{"formula": "Hf₂CN", "sg": "P4/mmm, #123", "xc": "LDA", "volume [Å³/atom]": 11.6}